Computed values

Crystal, Space group, Theory, Remark, Result
warwickite-type MgGaO(BO3), -, r²SCAN, -, electronic dielectric constant 3.15; lattice contribution to the permittivity ε_latt 6.42; refractive index 1.78; birefringence Δn 0.038; reflectance in the transparent region below the gap 0.078; electronic polarisability 6.55 Å³ per formula unit
AgAl5S8, No. 216, r²SCAN, -, electronic dielectric constant 5.95; lattice contribution to the permittivity ε_latt 4.92; refractive index 2.44; birefringence Δn 0.000; reflectance in the transparent region below the gap 0.175; electronic polarisability 38.5 Å³ per formula unit
BaLa4Si3O13, No. 173, HSE06, -, electronic dielectric constant 3.37; refractive index 1.83; birefringence Δn 0.025; reflectance in the transparent region below the gap 0.087; electronic polarisability 32.0 Å³ per formula unit
Ca2ZrSnN4, No. 10, HSE06, -, electronic dielectric constant 6.94; refractive index 2.63; birefringence Δn 0.312; reflectance in the transparent region below the gap 0.202; electronic polarisability 16.8 Å³ per formula unit
pyrochlore Cd2Os2O7, -, HSE06, -, electronic dielectric constant 8.21; refractive index 2.87; birefringence Δn 0.000; reflectance in the transparent region below the gap 0.233; electronic polarisability 22.3 Å³ per formula unit
Ba3LaYS6, No. 167, r2SCAN and r2SCAN+rVV10, -, electronic dielectric constant 5.18; lattice contribution to the permittivity ε_latt 9.31; refractive index 2.27; birefringence Δn 0.117; reflectance in the transparent region below the gap 0.152; electronic polarisability 43.3 Å³ per formula unit
Zn2GaTaN4, Pmn21, r²SCAN, -, electronic dielectric constant 5.99; lattice contribution to the permittivity ε_latt 5.33; refractive index 2.45; birefringence Δn 0.091; reflectance in the transparent region below the gap 0.176; electronic polarisability 14.6 Å³ per formula unit
Na3Eu(CO3)3, Ama2, r2SCAN and HSE06, -, electronic dielectric constant 2.50; lattice contribution to the permittivity ε_latt 4.85; refractive index 1.58; birefringence Δn 0.057; reflectance in the transparent region below the gap 0.051; electronic polarisability 15.6 Å³ per formula unit
laffittite (AgHgAsS3), -, HSE06, -, electronic dielectric constant 7.34; refractive index 2.71; birefringence Δn 0.222; reflectance in the transparent region below the gap 0.212; electronic polarisability 22.0 Å³ per formula unit
InCl, No. 63, HSE06, -, electronic dielectric constant 6.09; refractive index 2.47; birefringence Δn 0.323; reflectance in the transparent region below the gap 0.179; electronic polarisability 8.45 Å³ per formula unit
CsEr2Cu3S5, No. 63, r²SCAN, has imaginary modes, electronic dielectric constant 6.98; refractive index 2.64; birefringence Δn 0.101; reflectance in the transparent region below the gap 0.203; electronic polarisability 36.3 Å³ per formula unit; highest polar LO phonon frequency 345 1/cm
CaLaMnNbO6, Pc, HSE06, -, electronic dielectric constant 4.47; refractive index 2.11; birefringence Δn 0.027; reflectance in the transparent region below the gap 0.128; electronic polarisability 16.4 Å³ per formula unit